DFT results

MgP4O8 (P-1) by HSE06 => E_f -1.49 eV atom⁻¹
C3I3N3 (R-3c), at p = 3 GPa by HSE06+D3 => cell length a 7.625 angstrom, unit-cell parameter c 20.57 angstrom, ρ 4.412 g/cm3, average distance from each atom to its closest neighbor 1.573 angstrom, minimum first-shell coordination distance d_min of C 1.326 angstrom, maximum first-shell bond length around carbon 1.326 angstrom
Co6PtGe4 (P3m1), +3% biaxial strain in the (0001) plane by LDA => density of states N(E) averaged over approximately EF ± 0.4 eV 1.193 states/eV per atom, spin polarization near the Fermi level -32.90 %, largest single-site spin moment (m_max) 1.292 μ_B
L21 Ni2VAl by LDA => average volume per atom 11.5 Å3/atom
LiO3 (Imm2) by r²SCAN => maximum first-shell bond length around lithium 2.224 angstrom
ordered Sr0.5Ca0.5Se2 (C2/m) by r²SCAN => incompressibility 47 GPa
Mg4La2PtLi (Amm2) by PBEsol => density of states N(E) averaged over approximately EF ± 0.2 eV 0.617 states/eV per atom, G_Hill 22.07 GPa, E_VRH 57.18 GPa, VRH Poisson's ratio 0.295, longitudinal sound velocity vl (polycrystalline) 3.889 km s⁻¹, speed of sound (shear waves, polycrystal) 2.095 km s⁻¹
potassium cyanide (KCN) (R3m) by LDA => average volume per atom 17.1 Å3/atom
Co2Pd2Ni3 (Cm) by EAM (force field) => softest optical mode frequency at q = 0 (negative if unstable) 102.1 cm⁻¹
cubic perovskite BaMoO3 (Pm-3m) by WC => E_f -2.51 eV atom⁻¹ [observed: formation enthalpy -289 kcal/mol (298 K)]
Ba6NiCu (P-31c) by HSE06 => average volume per atom 51.7 Å3/atom
WMoIr2Co4 (Amm2) by optB88-vdW (remark: doubtful: it includes the strain energy of another functional's geometry) => E_f -0.16 eV atom⁻¹
Y2IrPd3 (R-3m) by HSE06 => computed electronic band gap 0.00 eV
C2Cl3N (P21/c), at p = 1.5 GPa by HSE06+D3(BJ) => computed electronic band gap 5.76 eV
ordered TaAs0.5P0.5 (Imm2), Imm2 ordering, 33% unlike pairs by MS-B86bl => computed electronic band gap 0.00 eV
Mn6Bi2P (P-62m), spins ferromagnetic by optB88-vdW (remark: doubtful: it includes the strain energy of another functional's geometry) => E_f 0.18 eV atom⁻¹